Calculated properties

Calculations on a film of Mg(OH)2 (0001) [P-3m1] on WSi2 (001) [I4/mmm] with r2SCAN+rVV10 (remark: this method missed its lab check) yield a cross-plane DC dielectric constant of the film of 4.05.

With r2SCAN+rVV10, we obtain for P-1 HfZrO4(101) on P4/mmm TiAl(001), which rearranged (remark: this method missed its lab check) a cross-plane DC dielectric constant of the film of 17.4.